CsAuI2Br2 (P21/c) by r²SCAN+rVV10 => quadrupole coupling size (Au) 102 MHz, highest NQR line (Au) 52.0 MHz
CsAuPSe2S (C2/m) by r²SCAN+rVV10 => quadrupole coupling size (Au) 650 MHz, highest NQR line (Au) 325 MHz
LiAuO2 (I4122) by r2SCAN meta-GGA => quadrupole coupling size (Au) 338 MHz, highest NQR line (Au) 173 MHz
TiTaPt₂ (#123) by r2SCAN meta-GGA => quadrupole coupling size (Ta) 86.5 MHz, highest NQR line (Ta) 18.5 MHz, field gradient Vzz (Pt) -12.2 ×10²¹ V/m², field gradient's asymmetry (Pt) 0.13
V₃Ir₂Ga₃ (#189) by r2SCAN meta-GGA => quadrupole coupling size (Ir) 223 MHz, highest NQR line (Ir) 112 MHz
La₂Cu₄AuGa₃ (#115) by r2SCAN meta-GGA => quadrupole coupling size (Au) 290 MHz, highest NQR line (Au) 145 MHz
La2AlGe (P21/m) by r2SCAN meta-GGA => quadrupole coupling size (Ge) 13.7 MHz, highest NQR line (Ge) 2.24 MHz
Fe₃Co₄Ir (#123) by r2SCAN meta-GGA => quadrupole coupling size (Ir) 39.3 MHz, highest NQR line (Ir) 19.7 MHz
La2Ir2Ga3 (C2/m) by r2SCAN meta-GGA => quadrupole coupling size (Ir) 446 MHz, highest NQR line (Ir) 227 MHz
Li₄CoIrO₆ (#5) by r²SCAN+U => quadrupole coupling size (Ir) 512 MHz, highest NQR line (Ir) 261 MHz
KAuCl₄ (potassium chloroaurate) (#14) by r²SCAN+rVV10 => quadrupole coupling size (K) 1.15 MHz, highest NQR line (K) 0.584 MHz
Ca₅Pd₂Au (#140) by r2SCAN meta-GGA => quadrupole coupling size (Au) 181 MHz, highest NQR line (Au) 90.5 MHz